Simulation summary

| Formula | Symmetry | System | Theory | Remark | Result |
|---|---|---|---|---|---|
| Hf$_3$Co$_2$Ni$_4$Si$_6$ | C2/m | - | r2SCAN+rVV10 | - | density of states within about 0.4 eV of the Fermi level 0.395 states/eV per atom; spin polarisation near the Fermi level -6.79 %; largest spin moment on one atom 1.015 μB |
| ZrCo$_4$Cu | F$\bar{4}$3m | - | r2SCAN | - | density of states within about 0.4 eV of the Fermi level 0.915 states/eV per atom; spin polarisation near the Fermi level -56.62 %; largest spin moment on one atom 1.696 μB |
| TiMo$_3$S$_5$Se$_3$ | P3m1 | Te incorporated on the Se sublattice (site 3 of 3), substitution level 1/9 | HSE06+D3(BJ) | - | density of states within about 0.4 eV of the Fermi level 0.071 states/eV per atom |
| Sc5AuAl4 | P4/mmm | neutral Sc vacancy (site 2 of 3), 40-atom cell | r2SCAN-L | - | density of states within about 0.4 eV of the Fermi level 0.638 states/eV per atom |
| ZrCoNiSn | F-43m | Ir substituting for Co, 1 in 8 | r2SCAN | doubtful: a missing or small moment may come from starting with too little spin, or none | density of states within about 0.4 eV of the Fermi level 0.873 states/eV per atom |
| CaRh$_2$GaGe | I4mm | - | AM05 | - | density of states within about 0.4 eV of the Fermi level 0.408 states/eV per atom |
| ordered HfNbSe$_{0.5}$S$_{1.5}$Te$_2$ | P1 | - | LDA | doubtful: the average over energy may be far from the value at the Fermi level itself, and can even change the other way | density of states within about 0.4 eV of the Fermi level 0.493 states/eV per atom |
| La$_2$VIr$_4$Si$_3$ | P$\bar{4}$m2 | Ge incorporated on the Si sublattice (5-fold site), substitution level 1/9 | PBEsol | doubtful: it relaxed to a cell whose proportions differ from the given one's by over 8% | density of states within about 0.4 eV of the Fermi level 0.686 states/eV per atom; spin polarisation near the Fermi level -0.47 %; net spin moment of the cell 0.381 μB; largest spin moment on one atom 0.086 μB |
| La$_2$Ni$_2$Sn | P2/m | - | r2SCAN+rVV10 | - | density of states within about 0.4 eV of the Fermi level 0.735 states/eV per atom |
| CuAgRhI$_6$ | R3 | - | rVV10 | - | density of states within about 0.4 eV of the Fermi level 0.794 states/eV per atom; highest zone-centre vibration of the computed cell 186.3 cm⁻¹; energy of mixing from Cu2RhI6 and Ag2RhI6 in the R-3 structure 1.929 meV/atom |
| Nb$_5$Si$_2$P | Fmmm | neutral Nb vacancy (4-fold site), supercell of 32 atoms | PBEsol | - | density of states within about 0.4 eV of the Fermi level 0.461 states/eV per atom |
| Ba$_2$LaHfO$_6$ | C2/m | - | MS2 | - | density of states within about 0.4 eV of the Fermi level 0.918 states/eV per atom |
| Ti2Rh | I4/mmm | Ru substituting for Rh, 1 in 9 | r2SCAN+SOC | - | density of states within about 0.4 eV of the Fermi level 0.594 states/eV per atom |
| Ta$_2$MoSi$_2$ | P4/mbm | - | LDA | - | density of states within about 0.4 eV of the Fermi level 0.596 states/eV per atom |
| FeCo$_4$Ni$_3$B$_4$ | Amm2 | Cu incorporated on the Ni sublattice (next to 4 B, 6 Co, 1 Fe and 4 Ni), substitution level 1/9 | PBEsol | doubtful | density of states within about 0.4 eV of the Fermi level 0.872 states/eV per atom; spin polarisation near the Fermi level -16.23 %; net spin moment of the cell 10.26 μB; largest spin moment on one atom 1.919 μB |
| Pt3Pd7 | P-1 | Ag substituting for Pd (site 1 of 4), 1 in 21 | PBEsol | - | density of states within about 0.4 eV of the Fermi level 1.569 states/eV per atom |